Compound  Space group  System  Method  Remark  Result
AlN (0001) growth surface, 2×2, with N adatoms and H surface coverage  -  reaction CH3(g) + H* → CH4(g) (abstraction by a radical) at a surface N adatom, 1.00 nm² cell  transition-state theory on ωB97M-V//r²SCAN+rVV10  r2SCAN+rVV10 missed its lab check on barriers; a higher saddle may lie on the way; an electron probably moves on adsorption; the barrier may be largely the molecule's release from another site; the surface has already gained unpaired spins  log10[k(1100 °C)/s⁻¹], starting from the adsorbed state 8.7; log10[k(1350 °C)/s⁻¹], starting from the adsorbed state 9.5; log10[k(1600 °C)/s⁻¹], starting from the adsorbed state 10.0
hydroxylated monoclinic HfO2(001), with 7.6 bridging OH per nm²  -  band of the antisymmetric Hf-O stretch of OH bonded to two Hf (3 modes per cell) at the reacting site before the step O-H* + (O)2HfCl2* → (O)3HfCl* + HCl (earlier: HfCl4 binds at O-H and loses Cl as HCl, then the grafted group loses Cl as HCl to another O-H; one surface proton had also moved), 1.1 nm² cell  rev-vdW-DF2  -  average bond length for the stretching mode 2.151 Å
bare α-Al2O3(0001)  -  band of the antisymmetric deformation of CH3 bonded to N (mixed with the umbrella of CH3 bonded to N; 8 modes per cell) at the reacting site after the step SiMe2(NMe2)2 → SiMe2(NMe2)* + NMe2*, 1.4 nm² cell  rev-vdW-DF2  not checked against measurements; other bonds also changed, which the equation doesn't show; the product may have lower forms  IR intensity per cell with the field normal to the surface 21 km/mol
amorphous SiO₂ surface with 4.1 fluorine atoms per square nanometer  -  etch step (*O)2SiF2 + CF2(g) → (*O)SiF2-CF2-*O (CF2 inserting into the Si-O back bond; once the site has reacted with 1 HF), at a site with one Si that starts bonded to F at 1.56, F at 1.57, O at 1.60 and O at 1.60 Å, whose 1.60 Å bond breaks, 1.45 nm² cell  transition-state theory on r²SCAN+rVV10  this method missed its lab check on barriers; one patch of a glass that a learned potential made; one site of one small amorphous model; the surface is metastable, as it has a lower form  decadic logarithm of the barrier-crossing frequency per vacant site in s⁻¹ from the gas at 1 Torr and 25 °C -4.4; decadic logarithm of the barrier-crossing frequency per vacant site in s⁻¹ from the gas at 1 Torr and 250 °C -2.1; decadic logarithm of the barrier-crossing frequency per vacant site in s⁻¹ from the gas at 1 Torr and 600 °C -0.8; log base 10 of the per-second reaction rate constant of the adsorbed species at 25 °C 1.7; log base 10 of the per-second reaction rate constant of the adsorbed species at 250 °C 5.5; log base 10 of the per-second reaction rate constant of the adsorbed species at 600 °C 7.4
diamond cubic Si  Fd-3m  Se on Si's site next to interstitial Cl, net spin 0 μB at charge +1 and 1 μB at charge 0  HSE06 hybrid DFT  it has rearranged away from the named sites; depends on the cell's size  configuration-coordinate difference ΔQ between the q = +1 and q = 0 equilibrium geometries 0.40 amu^½ Å; largest shift in atomic position between the relaxed +1 and 0 charge states 0.02 Å
aqueous conversion of [CdBr(H2O)5]⁺ (distorted octahedral, singlet) to [CdBr(H2O)4]⁺ (trigonal bipyramidal, singlet)  -  balanced by liquid water  PBE0-D3(BJ)/SMD//B3LYP-D4 with no outer waters  not checked against measurements  ΔG°(25 °C) 1.1 kJ mol⁻¹
beta-Si₃N₄  No. 176  substitutional silver impurity at the silicon site (Ag_Si), charge 0, spin 3/2, about Cs symmetry, nucleus: Si with 4 N at 1.72 to 1.73 Å, 1.73 Å from the atom with the most spin, the higher in axial coupling's size of 2 such  HSE06 hybrid DFT  -  atomic spin population (Voronoi partitioning) 0.006 electrons; s contribution to the site's PAW-sphere spin magnetisation -0.003 electrons; site-projected net spin of p character (PAW sphere) -0.004 electrons; d-orbital spin population in the atom's PAW sphere 0.008 electrons
amorphous InGaZnO4 with 6.9 OH per nm²  -  those unreacted O-H bonds that were held in place (7 per cell) around the step O-H* + ZnEt2 → O-ZnEt* + C2H6, 1.2 nm² cell  finite-field PBEsol  not checked against measurements; one small patch, and a learned potential made the glass; each bond is taken as a local mode  combined infrared band strength of their stretches prior to the step, for polarisation normal to the surface 69 km/mol
monoclinic ZrO2  P21/c  C on O's site next to F on O's site, charge 0, spin 1/2, on the O site with 4 Zr at a mean 2.21 Å and the O site with 3 Zr at a mean 2.09 Å, about C1 symmetry, nucleus: Zr with 5 O at 2.09 to 2.17 Å, 1 F at 2.22 Å and 1 C at 2.24 Å, 2.24 Å from the atom with the most spin  PBEsol on HSE06 geometries  this charge is never the stable one; the isotropic part is numerically unsure by about 3 MHz; the isotropic part lacks core polarization  isotropic hyperfine parameter a for zirconium-91 -36.9 MHz
Mo-site-doped 2H-MoSe₂ (P63/mmc) with an atomic ratio Ti/(Mo + Ti) of 4.17% (6.7×10²⁰ cm⁻³)  -  bulk layered crystal, periodic array of neutral dopants, at the undoped r2SCAN+rVV10 lattice, no spin-orbit coupling  TASK on r²SCAN+rVV10 geometries  not checked against measurements; its carriers are neither clearly free nor bound; the valence band edge is ill-defined  Ev(doped) − Ev(undoped) for the lowest sublevel of the split edge -0.515 eV; spectral weight of the lowest sublevel of the split valence band edge 13 %; energy shift upon doping of the second-lowest component of the split valence band maximum 0.145 eV; second-lowest-sublevel spectral weight of the split valence band edge Ev 85 %
α-Bi₂Se₃  -  sodium in an interstitial position (Naᵢ)  DD-RSH-CAM  a lower state may be missing; this method missed its lab check  q_max (stable charge states) 1 e; minimum stable charge q_min 0.00 e
interstitial H near the interface of HfSiO4 on Si(001)  -  7.9 Å into the Si from interface 2, the lower (001) face of Si against HfSiO4, bonded to 2 Si at charge +1, bonded to 1 Si at charge -1, Fermi level at the VBM of Si, against H2 molecules  r2SCAN meta-GGA  one site in one model; not checked against measurements  formation energy, charge state +1 1.07 eV; formation energy, charge state 0 1.60 eV; formation energy, charge state -1 2.18 eV
otherwise H-covered 3C-SiC(001)-2×1  -  reaction H(g) + CH3* → CH4(g) (abstraction by a radical) at a surface Si atom, a neighbouring Si bears H, 1.52 nm² cell  transition-state theory on HSE06-D3(BJ)//r²SCAN+rVV10  r2SCAN+rVV10 missed its lab check on barriers; a higher saddle may lie on the way; the surface has already gained unpaired spins  log10[k(1100 °C)/s⁻¹], starting from the adsorbed state 9.0; log10[k(1350 °C)/s⁻¹], starting from the adsorbed state 9.8
the reaction Ru(chd)(CO)3* → Ru(cyclo[CH2CHCHCHCHCH])(CO)3* + H* on Ru(10-15) precovered with 11.8 H per nm²  -  1.69 nm² cell, chd: 1,3-cyclohexadiene  harmonic transition-state theory on r²SCAN+rVV10//rev-vdW-DF2  the same calculation in rev-vdW-DF2 missed its lab check on clean surfaces' barriers; may be too fast, as any rise to the separated fragments isn't counted  log10 of the reactive sticking coefficient at 300 °C, neglecting site blocking by the layer 0.0
the Σ13 (431)[-111] symmetric tilt grain boundary in bcc Mo  -  pulled along its normal at 0 K with the lateral lattice held, 40-site bicrystal 2.7 Å across at its narrowest with boundaries 13 Å apart, 450 eV cutoff, strain counted from the clean bicrystal's length, tension positive  RPBE  not fully relaxed  axial stress at an applied strain of 14.25% 17.0 GPa; axial stress at an applied strain of 15% 15.5 GPa
SiO₂/Si(001)  -  Si dangling bond (backed by three Si, a centre of the Pb family) with added H near the interface, 1.0 Å into the Si from interface 1  HSE06 hybrid DFT  one site in one model; a lower structure may be missing; this method missed its lab check  E_bind of H (isolated-atom reference, positive = stable against loss of the atom), same charge 0 with and without the atom 3.49 eV; H detachment energy to a free atom (electron chemical potential at the Si valence band top, positive if bound) 3.49 eV; binding energy Eb with respect to a free H atom (EF at Si mid-gap, Eb > 0 if bound) 3.49 eV; H detachment energy to a free atom (electron chemical potential at the Si conduction band bottom, positive if bound) 3.14 eV
amorphous mixed oxide of indium, gallium and zinc in the atomic proportions 1:3:6  -  O atom (neighbours Ga at 1.85 Å (which has 3 O), Zn at 1.96 Å (4 O), In at 2.14 Å (5 O); 3.1 Å from the defect) at an O vacancy holding one H (charge 0; as H on metal; the missing O was bonded to 1 Ga and 3 Zn; nearest metals Zn at 1.6 Å, Ga at 1.8 Å, Zn at 2.2 Å, Zn at 2.7 Å and Zn at 3.5 Å)  r2SCAN meta-GGA  not checked against measurements; a learned potential made the glass; this form is never the stable one in HSE06  oxygen-17 isotropic hyperfine coupling (HFC) -74.0 MHz; principal value of A(¹⁷O) with the smallest magnitude -60.0 MHz; principal ¹⁷O HFCC (middle in magnitude) -60.0 MHz; largest-magnitude ¹⁷O A-tensor principal component -102 MHz
clean Rh(111) surface  -  C atom (in CO; bonded to O, and to 3 Rh of the surface) of the adsorbed product of the step Ni(CO)4 → Ni(CO)3* + CO*, coverage 1.01 per nm²  PBEsol ΔSCF on r²SCAN+rVV10 geometries  its lab check passed, but had no case like this; the product may have lower forms  C 1s core-level binding energy relative to EF (calibrated against one experimental peak) 285.41 eV
AlH(CH₃)₂ coadsorbed with a pre-existing Cp adlayer (3.0 per nm²) on Al/Sc-terminated Al₃Sc(111)  -  2.03 nm² cell  RPBE//rev-vdW-DF2  the same calculation in rev-vdW-DF2 missed its lab check on clean surfaces; the surface itself rearranges; may include a further rebuilding of the surface  adsorption energy, with more negative values meaning stronger binding -0.30 eV
initially clean TiN(100) with 5.6 O atoms added per nm²  -  recoil ejection of TiO2 from the surface, kick along the outward normal to the group TiO2 as a whole with ligands that it shared with its neighbours, which has 2 Ti-N and 2 O-Ti bonds to the surface and whose Ti lies 1.04 Å below the highest atom, 0.71 nm² cell at 0 K, one trajectory after a recoil of 16.89 eV  r²SCAN molecular dynamics  -  increase in potential energy at t = 8.41 fs 2.31 eV; increase in potential energy at t = 17.26 fs 5.25 eV; increase in potential energy at t = 28.59 fs 8.05 eV; increase in potential energy at t = 40.54 fs 9.87 eV; increase in potential energy at t = 56.41 fs 11.74 eV; increase in potential energy at t = 73.26 fs 12.69 eV
monoclinic Ga₂O₃  -  substitutional lithium impurity at the gallium site neighboring a substitutional silicon impurity at the gallium site (Li_Ga–Si_Ga), charge -1, at a 4-fold site of Ga and a 6-fold site of Ga, C1 symmetry, local vibrational mode: the highest of 4, mainly a stretch of O-Si  HSE06 at r²SCAN's lattice  its lab check passed, but had no case like this  ω_harm 986 1/cm
amorphous GaZnO_x (Ga/Zn = 1/1)  -  O atom (neighbours Ga at 1.86 Å (which has 4 O), Ga at 1.87 Å (4 O), Zn at 1.99 Å (4 O)), defect-free, quenched sample 8, rearranged to a lower form, 1 eV broadening, energy scale calibrated to ZnO's measured peak  LAK with a full core hole on r²SCAN geometries  not checked against measurements; a learned potential made the glass  maximum cross-section σ_max of the 1st of 3 O K-edge absorption peaks 0.96 Mb; cross section at the 2nd of 3 maxima in the O K-edge NEXAFS 0.96 Mb; O K-edge XANES intensity at the top of peak 3 of 3 (as a cross section) 0.46 Mb
(110) facet of CuBr  -  top Cu atom (originally bonded to 3 Br), 1.78 nm² cell  r²SCAN+rVV10  the whole slab distorted, so it may not be the real surface  atoms-in-molecules (AIM) Bader charge of Cu 0.51 e; d_min(Cu–surface) 2.36 Å
luzonite AlGa₃As₄  No. 215  substitutional palladium impurity at the gallium site (Pd_Ga), an ordered alloy  DD-RSH-CAM  -  ZPL for capture of a valence-band hole (initial charge state -2) 1.20 eV; lattice reorganization energy λ (h⁺ capture, initial q = -2) 0.19 eV; ⟨ħω⟩ (h⁺ capture, initial q = -2) 21 meV; lower-bound Huang-Rhys factor for capture of a hole by the defect with charge -2 8.9; classical activation energy for non-radiative capture of a hole by the defect with charge -2 1.34 eV; photoluminescence peak energy for radiative recombination of a valence-band hole with the defect in charge state -2 1.01 eV
amorphous InZnO_x (In/Zn = 1/2)  -  Zn atom (bonded to 4 O at 1.88 to 2.11 Å), defect-free, quenched sample 3  HSE06 on r²SCAN geometries  such values missed their lab check; a learned potential made the glass  ⁶⁷Zn quadrupole coupling constant (C_Q) -27.7 MHz
reaction Ni(dmap)2(g) + Si2H6(g) → Ni(s) + 2 SiH3OCH(CH2N(CH3)2)(CH3)(g)  -  dmap: 1-dimethylamino-2-propoxide  CCSD(T) with measured sublimation enthalpies  -  change in enthalpy on reaction, ΔH, at 298 K -1.80 eV
wurtzite GaN  P63mc  P on N's site next to interstitial Be, charge +2  r2SCAN meta-GGA  such values missed their lab check  initial-state N 1s core-level shift (CLS) in binding energy vs. pristine bulk, mean over 2 atoms 2.1 Å from the defect centre 1.41 eV; initial-state N 1s core-level shift (CLS) in binding energy vs. pristine bulk, mean over 2 atoms 2.8 Å from the defect centre 0.78 eV; ΔEB(N 1s) w.r.t. perfect bulk (initial-state approx., 1 atom, 2.9 Å from defect center) 1.41 eV; ΔEB(N 1s) w.r.t. perfect bulk (initial-state approx., 1 atom, 4.2 Å from defect center) 0.56 eV
anatase TiO₂(101) fluorinated to 5.2 terminal and 5.2 bridging F per nm², following replacement of 3.4 O per nm² with 2 F apiece  -  reaction O(surface) + 2 HF(g) → 2 F(surface) + H2O(g), 1.16 nm² cell  RPBE//r²SCAN+rVV10  not checked against measurements; a rebuilt layer, which a real surface needn't reach  cumulative average reaction energy up to this coverage, starting from zero -0.76 eV; interval-averaged reaction energy (coverage from 2.6/nm² to the current coverage) -0.88 eV
one adsorbed Si atom on the bare (100) surface of TiC  -  -  rev-vdW-DF2  the same calculation in r2SCAN+rVV10 missed its lab check on barriers  lowest-barrier direction's hop activation energy 0.245 eV
Ni at the Σ27 (115)[11̄0] symmetric tilt grain boundary of fcc Cu  -  substituting for Cu, 1.0 solute atoms per nm²  LAK + Landauer transport  the same calculation in r2SCAN missed its lab check on pure metals' clean boundaries; may depend on the cell's size; the solute hardly binds there; the solute's site lies off the boundary plane; may not be converged; the boundary changed form in its last relaxation  increase in resistance-area product over the clean boundary 0.011 fΩ m²; ASR (area-specific resistance) 0.135 fΩ m²; mean electron reflection probability 13.2 %; areal Landauer conductance 0.9780 ×10¹⁵ S/m²
gaseous YH(OiPr)2  -  name: hydridodiisopropoxoyttrium  binary-encounter-Bethe (BEB) theory on Hartree-Fock orbitals with an ωB97M-V threshold  not checked against measurements  total electron-impact ionization cross section at 70 eV 23.1 Å²; total electron-impact ionization cross section at 100 eV 22.8 Å²; total electron-impact ionization cross section at 200 eV 18.4 Å²; total electron-impact ionization cross section at 500 eV 10.9 Å²; total electron-impact ionization cross section at 1000 eV 6.66 Å²
Ir  No. 225  Mn_Ir-C_i pair, 108-site supercell  r2SCAN meta-GGA  -  d(Mn–C) in the lowest-energy structure found 2.05 Å